We ran DFT-LDA on Pb2ZrTiO6 (P4mm, #99) and found that its V/N is 13 Å3/atom.
When SnBr2 (Pnma) (+1.5% uniaxial strain along [001]) is calculated with r2SCAN+rVV10, the V/N is 31 Å3/atom.
We ran rVV10 on Sn2PtS4Se2 (C2/m, #12) and found that its V/N is 23 Å3/atom.
When SrZrIrAl (F-43m, #216) is calculated with r2SCAN meta-GGA, the V/N is 19 Å3/atom.
We ran PET-OMAD-S (machine-learned potential) on Ba2WO5 (Pnma, #62) and found that its V/N is 15 Å3/atom.
When ZrFe4Al8 (I4/mmm, #139) (at 5 GPa) is calculated with HSE06 hybrid DFT (remark: doubtful), the V/N is 14 Å3/atom.
When Co2PtPd (P4/mmm, #123) (-1% uniaxial strain along [001]) is calculated with DFT-LDA, the V/N is 12 Å3/atom.
We ran HSE06 hybrid DFT on LuAgO2 (P6_3/mmc, #194) and found that its V/N is 16 Å3/atom.
When InGa7Se7S (P3m1, #156) (at 6 GPa) is calculated with PET-OMat-S+D3(BJ) (machine-learned potential), the V/N is 22 Å3/atom.
We ran DFT (PBEsol) on GaBiS2 (C2/c, #15) and found that its V/N is 22 Å3/atom.
When NaAlSiS4 (I-4, #82) is calculated with DFT (PBEsol), the V/N is 23 Å3/atom.
We ran HSE06+D3 on TeP2O6F2 (P-3, #147) (+1% biaxial strain in the (0001) plane) and found that its V/N is 15 Å3/atom.